Simulation summary

[hybrid DFT (HSE06)] monoclinic MgZn₅S₅Se (space group Cm, #8), neutral Mg-on-Zn antisite (Mg_Zn) (site 3 of 5), supercell size: 36 atoms, reference: pure elements: formation energy E_f = -1.11 eV